First-principles data

| compound | symmetry | case | theory | work function [eV] |
|---|---|---|---|---|
| (100) tetragonal ScNi₂P₂ surface | I4/mmm, #139 | 3.7 Å thick film | vdW-DF | 3.96 |
| (0001) hexagonal Mg₂PdAl surface | P6₃/mmc, #194 | 8.6 Å thick film | mBEEF | 3.12 |